With DFT (r2SCAN), we obtain for Mg and Sn co-doped wurtzite GaN (16.7% and 16.7% of cation sites, respectively) (unstressed, one Ga$_{32}$Mg$_{8}$Sn$_{8}$N$_{48}$ SQS, uniform polarity inversion across the flat-layer hexagonal state) (remark: the same calculation in r2SCAN+rVV10 missed its lab check; real films switch at far lower fields) an intrinsic coercive field from the path's steepest slope (forward) of 33.0 MV/cm and an intrinsic coercive field from the path's steepest slope (backward) of 32.6 MV/cm.
Calculations on adsorbed RuO$_{4}$ on Si(110):H with every surface Si site bearing one H (molecular adsorption, coverage 0.80 nm⁻²) with r2SCAN+rVV10 (remark: at best metastable, as a reacted form is lower in r2SCAN+rVV10; a bond of the surface opens) yield a deformation energy of the surface of 2.38 eV, a deformation energy of the adsorbate of 3.18 eV, an interaction energy of the deformed adsorbate and surface of -8.36 eV, a nonlocal dispersion term of the adsorption energy of -0.24 eV, a zero-point energy change on adsorption of 0.03 eV and a highest harmonic wavenumber of the adsorbate of 980 cm-1.
Calculations on a ferroelectric Pca2_1 Hf$_{0.5}$Zr$_{0.5}$O$_{2}$(001) film sandwiched between O-terminated RuO$_{2}$(100) electrodes under short-circuit conditions (10 cation planes thick, ordered alloy, rutile RuO2 strained to fit the film, abrupt single-domain model, polarization counted from cubic fluorite, planes counted from the interface that the polarization points away from) with r2SCAN+rVV10 (remark: not checked against measurements) yield a density of states at the Fermi level in cation plane 1 of 0.056 per eV per cation, a density of states at the Fermi level in cation plane 2 of 0.0034 per eV per cation, a density of states at the Fermi level in cation plane 3 of 0.00042 per eV per cation, a density of states at the Fermi level in cation plane 4 of 2.9e-05 per eV per cation, a density of states at the Fermi level in cation plane 5 of 2.5e-06 per eV per cation and a density of states at the Fermi level in cation plane 6 of 1.1e-06 per eV per cation.
Calculations on gaseous Cr(CO)4(NH3) (name: amminetetracarbonylchromium) with binary-encounter-Bethe (BEB) theory on G0W0 levels//ωB97X-D3(BJ) (remark: not checked against measurements) yield a total electron-impact ionization cross section at 8 eV of 0.264 Å², a total electron-impact ionization cross section at 10 eV of 1.01 Å², a total electron-impact ionization cross section at 12 eV of 1.69 Å², a total electron-impact ionization cross section at 15 eV of 2.87 Å², a total electron-impact ionization cross section at 20 eV of 6.60 Å² and a total electron-impact ionization cross section at 30 eV of 12.7 Å².
Calculations on an O atom (bonded to 1 In and 2 Ga; 2.90 Å from the defect) at interstitial H (charge +1; as a hydroxyl; nearest metals Ga at 2.3 Å, In at 2.6 Å, In at 2.6 Å, Ga at 2.7 Å and Ga at 2.7 Å) in amorphous In-Ga mixed oxide with a molar In-to-Ga ratio of 1:2 with DFT (r2SCAN) (remark: not checked against measurements; a learned potential made the glass; without the cell's charged background, about 0.2 eV higher per unit of positive charge; with the core hole its sign may differ) yield an initial-state O 1s binding-energy shift (relative to its element's mean in the defect-free film) of 0.10 eV and an initial-state O 1s binding-energy shift (relative to the same atom without the defect) of 0.06 eV.
Calculations on the CuI* dissociation step to Cu* + I* on θ-phase CuAl$_{2}$(001), Al termination, 21.9 Cu per nm² precoverage (supercell area of 1.46 nm²) with r2SCAN+rVV10//rev-vdW-DF2 (remark: the same calculation in rev-vdW-DF2 missed its lab check on clean surfaces' barriers; the layer has a lower arrangement that the search missed; the barrier may be far too high, as the path may not begin at the reactant's lowest pose; the surface itself rearranges; counts from the reactant's rearranged layer; the top may be too high, as its layer is in a higher form than the reactant's; the layer is metastable; the top lies below the separated reactants or products) yield an energy of the transition state relative to the gas-phase reactant of -3.84 eV and an energy of the transition state less that on the clean surface, both relative to the gas of -0.45 eV.
With HSE06 on r2SCAN geometries, we obtain for MgZnO2 (Pmc21) with Zr on 12.5% of the Mg sites (2.6×10²¹ cm⁻³) (ordered alloy, periodic array of neutral dopants, at the undoped r2SCAN lattice, site symmetry m, no spin-orbit coupling) (remark: not checked against measurements; the host is distorted throughout the cell; another form is close in energy, and other methods may prefer it) a computed mean energy of the lowest impurity band in the gap (above the valence band edge) of 0.13 eV, a computed bottom of the lowest impurity band in the gap (above the valence band edge) of 0.03 eV, a computed top of the lowest impurity band in the gap (above the valence band edge) of 0.21 eV, a filling of the lowest impurity band in the gap of 100 %, a share on Zr of the lowest impurity band in the gap of 0.0 % and a share on Zr's neighbors of the lowest impurity band in the gap of 3 %.
With HSE06 on r2SCAN geometries, we obtain for an In atom (bonded to 6 O; 3.55 Å from the defect) at interstitial H (charge -1; as a hydroxyl; nearest metals Ga at 2.5 Å, In at 2.7 Å, Ga at 2.9 Å, In at 2.9 Å and Ga at 3.1 Å) in amorphous oxide with a metal composition of In:Ga:Zn = 2:3:1 (remark: such values missed their lab check, which had only other elements; a learned potential made the glass; metals trap two of the electrons, and in HSE06 such forms are almost never as stable as charge +1) a quadrupole coupling C_Q of ¹¹⁵In of -325 MHz.